DFT results

| crystal | symmetry | system | functional | VBM depth below vacuum [eV] |
|---|---|---|---|---|
| HCdOF | - | (010)-oriented film, about 11 Å thick (on the ordered crystal's own axes), with Cl for the outermost F | PBEsol | 7.25 |
| MgZn2S3 | Cmc21 | (100) surface, 5.8 Å film | HISS | 7.64 |
| ordered Hg0.2Zn0.8S0.2Te0.8(100) slab | Imm2, No. 44 | 8.5 Å film | HSE06 | 5.90 |
| MgCd2S3 | - | (10-10) film, about 10 Å thick ({211} on the underlying cubic axes) | PBEsol | 5.15 |